Calculated properties

Within HSE06 (relaxed in HSE06), (O2)_i in a-InZnO (In:Zn = 1:3) (adjacent to a void, where the charge 0 state is a triplet O2 molecule with one O bound to Zn (2.47 Å) and one bound to no metal) (remark: a learned potential made the glass; not checked against measurements, and a related check on crystals missed; one site in one model) is found to have an E_CBM - E(1-/0) of 0.51 eV.
Within HISS, F-doped amorphous In-Ga-O (one F_O, In:Ga = 2:1) (averaged across sites) (remark: a learned potential made the glass; not checked against measurements; some of its traps are shallow in r2SCAN, and may ionise in a larger cell) is found to have an E_CBM - E(1-/1+) of -0.83 eV.
amorphous InGaZnO4 with one O atom replaced by N (at an O site originally bonded to Ga at 1.88 Å, Zn at 2.06 Å, Ga at 2.15 Å, In at 2.18 Å) was studied in DFT-HSE06 (remark: a learned potential made the glass; not checked against measurements, and a related check on crystals missed; a single hole may be bound too weakly; one site in one model; may include the glass's own relaxation; includes a lasting rearrangement of the glass), where its E_CBM - E(0/1+) equals 1.01 eV and its E(0/1+) - E_VBM equals 1.34 eV.
a-InGaZnO (In:Ga:Zn = 2:1:2) with one O atom replaced by N (parent site O, CN = 3: Ga (1.90 Å), In (2.04 Å), In (2.11 Å)) was studied in HISS (remark: a learned potential made the glass; not checked against measurements, and a related check on crystals missed; one site in one model), where its E_CBM - E(1-/1+) equals 1.38 eV and its E(1-/1+) - E_VBM equals 1.76 eV.